DFT results

tetragonal As1 Ba1 H1 Mg1 in P4/nmm, tetragonal, neutral V_As, supercell size: 32 atoms; GGA-PBEsol; net spin moment of the cell 0.946 μB; largest spin moment on one atom 0.015 μB
rhombohedral Ga6 In1 P7 in R3, rhombohedral, neutral V_Ga (site 2 of 2), supercell size: 28 atoms; r²SCAN+D3(BJ)-ATM (remark: doubtful: the moment doesn't fit the electron count, so bands are partly filled on this k-mesh); net spin moment of the cell 2.778 μB; largest spin moment on one atom 0.383 μB
rhombohedral ordered Cd₀.₇₅Zn₀.₂₅S in R3m, rhombohedral, neutral V_Cd (site 1 of 3), supercell size: 32 atoms; r²SCAN (remark: doubtful: the moment doesn't fit the electron count, so bands are partly filled on this k-mesh); net spin moment of the cell 1.629 μB; largest spin moment on one atom 0.382 μB
tetragonal Cs4 Cu1 K1 O2 Se1 in P4/mmm, tetragonal, I_Se, substitution level 1/4; GGA-PBEsol (remark: doubtful: the moment doesn't fit the electron count, so bands are partly filled on this k-mesh); net spin moment of the cell 0.750 μB; largest spin moment on one atom 0.011 μB